Computed values

Task: estimate the HSE06 hybrid DFT result for Ga on Al's site next to Zn on Al's site in wurtzite AlN (P63mc) (charge +1, spin 1, about Cs symmetry, nucleus: Al with 4 N at 1.87 to 1.90 Å, 3.75 Å from the atom with the most spin, mean of 2 alike) (remark: the isotropic part lacks core polarization).
Answer: principal ²⁷Al hyperfine coupling of smallest magnitude -11.3 MHz, aluminum-27 A-tensor principal value ranked second by magnitude -13.0 MHz and ²⁷Al principal hyperfine constant A_ii (largest in magnitude) -13.3 MHz